Simulation summary

According to HSE06, tetragonal Ga₂LiAsS₂ [I-4m2, #119] has a valence-band Nv*K* at the HSE06 level of 1.2, a smallest principal hole effective mass (HSE06) of 0.49 mₑ, a HSE06-calculated hole mass mh along the highest-mass direction of 1.64 mₑ, a smallest HSE06-calculated vertical energy distance from the hole band to the next band near the VB edge of 0.12 eV, an assured hole Fermi surface complexity factor (HSE06) of 1.2 and an assured m*_DOS,h (HSE06) of 0.74 mₑ. At the DD-RSH-CAM level, orthorhombic SiC [Pmn2₁, #31] shows a calculated band gap of 3.4 eV. In the lab, SiC (6H, P63mc) shows a band gap of 3.02 eV (0 K, indirect). According to Boltzmann equation in PET-OMat, on a structure that the potential relaxed and DFT didn't, orthorhombic VOF [Pnma, #62] (temperature: 300) has a relative coherence contribution to the lattice thermal conductivity at room temperature (BTE, machine-learned potential) of 7.80 %, a 4ph share of the total scattering rate of heat-carrying phonons at room temperature (phonon BTE with an ML potential) of 5.8 %, a κ-weighted median phonon MFP (MLIP, BTE, 300 K) of 16.2 nm, a lattice thermal conductivity along the a axis at room temperature from the Boltzmann transport equation with a machine learning interatomic potential of 5.72 W/(m K), a κph,b (300 K, MLIP + BTE) of 16.71 W/(m K) and a phonon thermal conductivity along the c axis at room temperature from the BTE with an ML potential of 6.04 W/(m K). According to HSE06, rhombohedral GaBeBO₄ [R-3, #148] has a calculated band gap of 6.3 eV. According to r2SCAN, rhombohedral AlNdO₃ [R-3c, #167] (remark: 4f levels left out) has a calculated band gap of 4.8 eV. According to perturbation theory (r2SCAN), rhombohedral Bi₃LuSr₃ [R3c, #161] has an AMSET input high-frequency relative permittivity of 12.7. At the HSE06 level, orthorhombic Al₂PbTe₄ [Cccm, #66] shows a calculated band gap of 2.0 eV. According to r2SCAN+U, AgCu3O2 [I4132] has a total magnetic moment per atom of 0.0 μB per atom.